Computed values

hexagonal ScGaAl [P-6m2], gallium-site cadmium, 1 in every 12 substituted by OFR2 (remark: doubtful: it includes the strain energy of another functional's geometry) => substitution energy E_sub 0.63 eV
ilmenite nickel titanate [R-3], titanium-site tungsten, 1 in every 8 substituted by r2SCAN+rVV10 (remark: not the ground state; doubtful) => substitution energy E_sub 4.53 eV
tetragonal Cu4CrSe4 [I-42m], chromium-site tungsten, 1 in every 4 substituted by PET-OMat-S (machine-learned potential) => substitution energy E_sub 1.17 eV
monoclinic Hf3Ta4NbC8 [P2/m], tantalum-site zirconium (site 1 of 3), 1 in every 8 substituted by PBEsol => substitution energy E_sub -0.35 eV
delta-WN [P-6m2], Rh substituting for W, 1 in 18 by HSE06 => substitution energy E_sub -0.80 eV
Zr4O [R-3], Cl substituting for O (site 1 of 2), 1 in 6 by vdW-DF2 => substitution energy E_sub 5.03 eV
AgSO4 [I-4], Se substituting for O, 1 in 16 by PBEsol => substitution energy E_sub 1.37 eV
orthorhombic La2CoO4, oxygen-site sulfur (6-fold site), 1 in every 16 substituted by vdW-DF2 (remark: doubtful: it includes the strain energy of another functional's geometry) => substitution energy E_sub 3.95 eV
rhombohedral RhIrB2O6 [R-3], iridium-site lead, 1 in every 4 substituted by r2SCAN+rVV10 => substitution energy E_sub 0.28 eV
La5Sn3I [P63/mcm], Se substituting for I, 1 in 4 by HSE06 => substitution energy E_sub -1.83 eV
trigonal In4N2PAs [P3m1], phosphorus-site germanium, 1 in every 4 substituted by r2SCAN => substitution energy E_sub 1.49 eV
tetragonal Ti3WZn2 [P4/mmm], zinc-site mercury, 1 in every 8 substituted by r2SCAN+rVV10 => substitution energy E_sub 0.25 eV